First-principles data

YPdPt2 [P4/mmm] by DFT (r2SCAN) -> mean imaginary part of the interband dielectric function from 800 to 2500 nm 12
Rb3InBi2 [Ibam] by r²SCAN+rVV10 -> occupied Bi 6s band center relative to the valence band maximum -9.81 eV, per-atom electron population of the occupied Bi(6p) states 4.1, occupied Bi 6p band center relative to the valence band maximum -0.97 eV
NaCl-type LaP by r²SCAN+rVV10 -> interband ε2 at 0.5 eV 11, interband ε2 at 0.75 eV 10, interband ε2 at 1 eV 9.1, interband ε2 at 1.25 eV 8.4, interband ε2 at 1.5 eV 7.9, interband ε2 at 2 eV 8.1
Rb3CuMn2Cl9 [C2/m] by hybrid DFT (HSE06) -> magnitude of the largest Mn magnetic moment within atomic spheres 4.39 μ_B, magnitude of the largest Cu magnetic moment within atomic spheres 0.62 μ_B
C7H4BrN3O2 [P2_1/c] by r²SCAN+rVV10 -> first-neighbor distance r(H–N) 1.01 Å, first-neighbor distance r(C–H) 1.08 Å, first-neighbor distance r(C–N) 1.16 Å, first-neighbor distance r(O–N) 1.23 Å, shortest C–C distance 1.37 Å, first-neighbor distance r(C–Br) 1.89 Å
Sc5MnRh6 [Immm] by DFT (r2SCAN) -> first-neighbor distance r(Sc–Rh) 2.69 Å, first-neighbor distance r(Mn–Rh) 2.75 Å
ZrNF [R-3m] by DFT (r2SCAN) -> mn* parallel to the (001) plane 0.59 m₀
BaRuAl3 [Pm-3m] by DFT (r2SCAN) -> first-neighbor distance r(Ru–Al) 2.41 Å, first-neighbor distance r(Ba–Al) 3.41 Å
Ba2AgGa [P4/mmm] by DFT (r2SCAN) -> per-atom electron population of the occupied Ga(4p) states 2.9, centre of gravity of the occupied Ga 4p states with respect to the Fermi energy -0.85 eV
Li3Sc3HfSe8 [R-3m] by DFT (r2SCAN) -> E_above_hull 1 meV per atom, cohesive energy (E_coh) 4.67 eV per atom, density 4.86 g/cm^3, heat of formation with spin-orbit effects included -1.773 eV per atom
PtAsS [Pca2_1] by DFT (r2SCAN) -> ⟨V_Bader⟩(Pt) 18.8 Å^3, ⟨V_Bader⟩(As) 16.6 Å^3, ⟨V_Bader⟩(S) 18.5 Å^3
BaPt4B [P6/mmm] by DFT (r2SCAN) -> bulk modulus 162 GPa
Sc4NS [C2/m] by DFT (r2SCAN) -> width of the photon-energy range with hyperbolic dispersion 0.00 eV, mean imaginary part of the interband dielectric function from 800 to 2500 nm 30
V3Rh2Pt [P4/mmm] by DFT (r2SCAN) -> G-modulus 108 GPa, elastic modulus 281 GPa, Poisson's ratio ν 0.30, density 11.2 g/cm^3, K 232 GPa, A^U 1.0
YbHg3 [P6_3/mmc] by DFT (r2SCAN) -> avg. Bader charge (Yb) 1.45 e, avg. Bader charge (Hg) -0.48 e
HfCo6Ga6 [Immm] by DFT (r2SCAN) -> C44 69.0 GPa, C55 87.8 GPa, C66 74.2 GPa
HfNiCuIn [F-43m] by DFT (r2SCAN) -> C11 196 GPa, C12 126 GPa, C44 87.3 GPa
CuNi2Te3 [P2_1/m] by r²SCAN+rVV10 -> width of the photon-energy range with hyperbolic dispersion 0.00 eV, mean imaginary part of the interband dielectric function from 800 to 2500 nm 35
NiMnFeS3 [P2_1/m] by r²SCAN+rVV10 -> first-neighbor distance r(Fe–S) 2.19 Å, first-neighbor distance r(Ni–S) 2.24 Å, first-neighbor distance r(Mn–S) 2.42 Å
Rb2Cu(H2P2O7)2·2H2O [P-1] by DFT (r2SCAN) -> C24 5.2 GPa, C25 1.9 GPa, C26 -1.8 GPa, C34 5.1 GPa, C35 4.7 GPa, C36 0.9 GPa
CsRbSiTe3 [C2/m] by r²SCAN+rVV10 shifted to the HSE06 gap -> refractive index nb at 589 nm 2.26, refractive index for 589 nm light polarised at an angle of 6° to the a-axis 2.45, index of refraction at 589 nm almost perpendicular to the ab-plane 2.52
KErTe2 [R-3m] by r²SCAN+rVV10 (remark: 4f levels left out) -> E_above_hull 0.0 meV per atom, density 5.60 g/cm^3, heat of formation with spin-orbit effects included -1.623 eV per atom
Pt2SbTe2 [P6_3/mmc] by r²SCAN+rVV10 -> per-atom electron population of the occupied Te(5s) states 1.9, centre of gravity of the occupied Te 5s states with respect to the Fermi energy -11.85 eV, per-atom electron population of the occupied Te(5p) states 4.1, centre of gravity of the occupied Te 5p states with respect to the Fermi energy -3.71 eV
TiTa3Ru4 [Pmmm] by DFT (r2SCAN) -> d ln μ/d ln V of the magnetic moment μ 5.51, K 252 GPa